Simulation summary

Compound; Symmetry; System; Method; Remark; Result
MgHgS2; Cm, no. 8; -; DFT (r2SCAN); -; volume 24.2 Å³ per atom
Ti2GaC; R3m, no. 160; Al_Ga, 25% Al-doped; r²SCAN+D3(BJ); -; density of states within about 0.4 eV of the Fermi level 0.372 states/eV per atom
Fe5Ga; Cmmm, no. 65; -; MACE-MPA-0 (machine-learned potential); without LO-TO splitting; top optical phonon 280 cm⁻¹
BeZnMg6S8; Amm2, no. 38; -; DFT-PBEsol; -; energy of formation -1.27 eV per atom
Cu2ZnGeS2Se2; Pmn21, no. 31; I_S (site 1 of 2), 25% I-doped; DFT (r2SCAN); -; "lattice constant a 7.825 Å; lattice constant b 6.862 Å; lattice constant c 6.465 Å; mean distance from the doped site to its 4 nearest neighbours 2.767 Å; change in volume per atom 7.933 %"
NaInGe; F-43m; Mg substituting for Na, 1 in 8; SevenNet-0 (machine-learned potential); -; substitution energy -0.18 eV
Sb2STe2; Cm, no. 8; neutral S_i, 30-atom supercell, elemental reference states; rev-vdW-DF2; -; defect formation energy 1.02 eV
RhPt4Cu7; P-3m1; Al substituting for Pt (site 2 of 2), 6.25% Al; DFT (r2SCAN); -; "lattice constant a 2.683 Å; lattice constant c 25.30 Å; mean distance from the doped site to its 12 nearest neighbours 2.656 Å; change in volume per atom -0.411 %"
LaAu2ZnGa2; P-3m1; (11-20) surface, 8.7 Å film; r²SCAN+SOC; -; density of states within about 0.2 eV of the Fermi level 0.576 states/eV per atom
Li8PtO6; R-3, no. 148; N_O, 4.17% N-doped; TPSSh; -; "theoretical widest gap near the Fermi level 1.757 eV; theoretical gap between filled and empty levels 1.757 eV; net spin moment of the cell 1 μB; largest spin moment on one atom 0.506 μB"
TiNi3Al4; I4/mmm, no. 139; (100) surface plane, 7.7 Å thick; DFT (r2SCAN); -; "density of states within about 0.2 eV of the Fermi level 0.661 states/eV per atom; spin polarisation near the Fermi level 5.75 %; largest spin moment on one atom 1.236 μB"
In3GaAs4; Pm-3m, no. 221; -; MS-B86bl; -; energy of formation 0.00 eV per atom
Hf2RuRh; Fm-3m, no. 225; -; DFT (r2SCAN); -; lattice constant a 6.480 Å
Cs2GeCl5Br; I4mm; Se substituting for Br, 1 in 4; DFT (r2SCAN); -; "lattice constant a 7.468 Å; lattice constant c 10.18 Å; mean distance from the doped site to its nearest neighbour 2.412 Å; change in volume per atom 0.012 %"
Nb5Te4; I4/m; Ir substituting for Nb (7-fold site), 1 in 15; hybrid DFT (HSE06); -; substitution energy 1.06 eV
TaNi6In; P4/mmm, no. 123; neutral Va_Ni (next to 4 In and 8 Ni), 32-atom supercell, elemental reference states; DFT-PBEsol; -; defect formation energy 1.00 eV
YNi11Si; C2/m, no. 12; neutral Si_Ni (next to 12 Ni, 1 Si and 1 Y), 26-atom supercell, elemental reference states; DFT-PBEsol; -; defect formation energy -1.66 eV
MgScPd4Ga2; R-3m; (10-10) surface, 5.1 Å film; DFT-PBEsol; -; surface energy 1.38 J/m²
RhZnSb; F-43m, no. 216; (110) surface plane, 17.1 Å thick; r²SCAN+D3(BJ); -; work function 4.63 eV
ZrS2 (zirconium disulphide); P21/m, no. 11; (100) surface plane, 9.6 Å thick; hybrid DFT (HSE06); -; electron affinity 4.63 eV
VW5N6; P-6m2, no. 187; O_N (site 1 of 3), 1-in-24 replacement; HSE03; -; density of states within about 0.4 eV of the Fermi level 0.395 states/eV per atom
IrAgAuZn6; Cm, no. 8; -; DFT-PBEsol; -; energy of formation -0.18 eV per atom
BaPd2Al9; P6/mmm; neutral Al vacancy (2-fold site), 24-atom cell; DFT (r2SCAN); -; density of states within about 0.4 eV of the Fermi level 0.227 states/eV per atom
Fe5Sn7; I4mm, no. 107; -; DFT (r2SCAN); -; "density of states within about 0.4 eV of the Fermi level 0.517 states/eV per atom; spin polarisation near the Fermi level -17.57 %; largest spin moment on one atom 2.692 μB"